According to r²SCAN+U, paramontroseite vanadium dioxide has an average frequency weighted by the V partial VDOS of 300 cm⁻¹ and an average frequency weighted by the O partial VDOS of 459 cm⁻¹.